W3MoCu2Al10 (P4/mmm), -0.5% biaxial strain in the (001) plane / PET-OMat-S (machine-learned potential) / E_strained − E_unstrained 0.799 meV per atom / average in-plane stress (tensile positive) -1.740 GPa
orthorhombic ordered Rb2Al2.5In0.5 (Imm2, #44), +1% isotropic strain within the (001) plane / MACE-MPA-0 (machine-learned potential) / E_strained − E_unstrained 0.794 meV per atom / average in-plane stress (tensile positive) 0.374 GPa
monoclinic niobium diphosphide (C2/m, #12), -2% isotropic strain within the (010) plane / HSE / E_strained − E_unstrained 19.07 meV per atom / average in-plane stress (tensile positive) -9.031 GPa
monoclinic iridium monosilicide (P2_1/c, #14), +2.4% (001) biaxial strain, out-of-plane dimension fixed / PET-OMat-S (machine-learned potential) / E_strained − E_unstrained 24.41 meV per atom / average in-plane stress (tensile positive) 10.77 GPa
tetragonal ordered ScHf2.5Zr0.5N4 (I4/mmm, #139), -3% isotropic strain within the (110) plane / MACE-MPA-0 (machine-learned potential) / E_strained − E_unstrained 41.94 meV per atom / average in-plane stress (tensile positive) -20.98 GPa
USn (R-3m), +2.4% uniaxial strain along [0001], other dimensions held / MACE-MPA-0 (machine-learned potential) / E_strained − E_unstrained 9.307 meV per atom / longitudinal stress in uniaxial tension (+) or compression (−) 4.892 GPa
HfTiAg10 (I4/mmm), -0.5% uniaxial strain along [001] / MACE-MPA-0 (machine-learned potential) / E_strained − E_unstrained 0.049 meV per atom / longitudinal stress in uniaxial tension (+) or compression (−) -0.181 GPa
Sn4Ge2Se3Te3 (P2/m), +1% biaxial strain in the (001) plane / LDA / E_strained − E_unstrained 1.430 meV per atom / average in-plane stress (tensile positive) 0.857 GPa
orthorhombic nickel trialuminide (Pmmm, #47), -0.8% isotropic strain within the (010) plane / EAM (force field) / E_strained − E_unstrained 0.598 meV per atom / average in-plane stress (tensile positive) -0.916 GPa
orthorhombic indium oxide (Pbcn, #60), +1.2% shear deformation between [001] and [010] / PET-OMAD-S (machine-learned potential) / E_strained − E_unstrained 0.315 meV per atom / shear stress τ 0.693 GPa
tetragonal potassium niobate (P4mm, #99), -1% isotropic strain within the (110) plane / GGA-PBEsol / E_strained − E_unstrained 2.331 meV per atom / average in-plane stress (tensile positive) -2.683 GPa
ZrNb3Si2 (Fmm2), +2% biaxial strain in the (010) plane / SevenNet-l3i5 (machine-learned potential) / E_strained − E_unstrained 9.860 meV per atom / average in-plane stress (tensile positive) 4.431 GPa